Simulation summary

Calculations on La2 O4 Zn1 (space group C2/m) with r2SCAN shifted to the HSE06 gap yield a static refractive index n(0) of 1.93, a high-frequency dielectric constant of 3.73, an index of refraction at 589 nm of 1.97, an optical anisotropy Δn in the long-wavelength limit of 0.027, a birefringence at a wavelength of 589 nm of 0.028 and an Abbe coefficient of 37.
Calculations on silver(I) hexafluorophosphate (space group Fm-3m) with r2SCAN shifted to the HSE06 gap yield a static refractive index n(0) of 1.35, a high-frequency dielectric constant of 1.83, an index of refraction at 589 nm of 1.36, an Abbe coefficient of 98, a threshold energy for direct absorption of 1 per micrometer of 6.35 eV and a calculated energy difference ΔE (absorption onset minus band gap) of 0.88 eV.
With r2SCAN+rVV10 shifted to the HSE06 gap, we obtain for K2HfSnTe4 (space group P2/m) a static refractive index n(0) of 3.28, a high-frequency dielectric constant of 10.8, an optical anisotropy Δn in the long-wavelength limit of 1.025, a birefringence at a wavelength of 589 nm of 0.560, a threshold energy for direct absorption of 1 per micrometer of 1.27 eV and a calculated energy difference ΔE (absorption onset minus band gap) of 0.90 eV.
Calculations on C8H10Br2 (space group C2/c) with r2SCAN+rVV10 shifted to the HSE06 gap yield a static refractive index n(0) of 1.78, a high-frequency dielectric constant of 3.18, an index of refraction at 589 nm of 1.82, an optical anisotropy Δn in the long-wavelength limit of 0.194, a birefringence at a wavelength of 589 nm of 0.220 and an Abbe coefficient of 34.
Calculations on Br8 Mn3 Sr1 (space group R-3m) with r2SCAN+U+rVV10 shifted to the HSE06 gap yield a static refractive index n(0) of 1.89, a high-frequency dielectric constant of 3.56, an index of refraction at 589 nm of 1.93, an optical anisotropy Δn in the long-wavelength limit of 0.041, a birefringence at a wavelength of 589 nm of 0.045 and an Abbe coefficient of 30.
With r2SCAN+rVV10 shifted to the HSE06 gap, we obtain for Rb2BiHBr6 (space group Cm) a static refractive index n(0) of 1.97, a high-frequency dielectric constant of 3.88, an index of refraction at 589 nm of 2.05, an optical anisotropy Δn in the long-wavelength limit of 0.161, a birefringence at a wavelength of 589 nm of 0.192 and an Abbe coefficient of 16.
With r2SCAN+rVV10 shifted to the HSE06 gap, we obtain for P2 S8 Sr3 (space group R-3c) a static refractive index n(0) of 2.09, a high-frequency dielectric constant of 4.35, an index of refraction at 589 nm of 2.15, an optical anisotropy Δn in the long-wavelength limit of 0.006, a birefringence at a wavelength of 589 nm of 0.013 and an Abbe coefficient of 23.
With r2SCAN shifted to the HSE06 gap, we obtain for calcium ferrite-type magnesium aluminium oxide (space group Pnma) a static refractive index n(0) of 1.72, a high-frequency dielectric constant of 2.95, an index of refraction at 589 nm of 1.73, an optical anisotropy Δn in the long-wavelength limit of 0.008, a birefringence at a wavelength of 589 nm of 0.008 and an Abbe coefficient of 84. Experimentally, MgAl2O4 (Fd-3m) has an electronic permittivity of 2.95 (square of refractive index, labelled sodium D line). Experimentally, MgAl2O4 (spinel, Fd-3m) has a refractive index of 1.718 (at 589 nm, red gem spinel).
With r2SCAN+U shifted to the HSE06 gap, we obtain for Mn1 O5 P1 Zn1 (space group C2/c) a static refractive index n(0) of 1.86, a high-frequency dielectric constant of 3.47, an index of refraction at 589 nm of 1.91, an optical anisotropy Δn in the long-wavelength limit of 0.166, a birefringence at a wavelength of 589 nm of 0.206 and an Abbe coefficient of 21.
Calculations on LaAg(SO4)2 (space group P-1) with r2SCAN shifted to the HSE06 gap yield a static refractive index n(0) of 1.72, a high-frequency dielectric constant of 2.97, an index of refraction at 589 nm of 1.74, an optical anisotropy Δn in the long-wavelength limit of 0.038, a birefringence at a wavelength of 589 nm of 0.040 and an Abbe coefficient of 71.
With r2SCAN shifted to the HSE06 gap, we obtain for Co5 Rb1 S8 (space group C2/m) a static refractive index n(0) of 3.69, a high-frequency dielectric constant of 13.6, an index of refraction at 589 nm of 4.62, an optical anisotropy Δn in the long-wavelength limit of 0.389, a birefringence at a wavelength of 589 nm of 0.719 and a threshold energy for direct absorption of 1 per micrometer of 1.65 eV.
Calculations on C2 Cu1 O6 Pb1 (space group P-1) with r2SCAN shifted to the HSE06 gap yield a static refractive index n(0) of 1.87, a high-frequency dielectric constant of 3.51, an index of refraction at 589 nm of 1.92, an optical anisotropy Δn in the long-wavelength limit of 0.254, a birefringence at a wavelength of 589 nm of 0.284 and an Abbe coefficient of 25.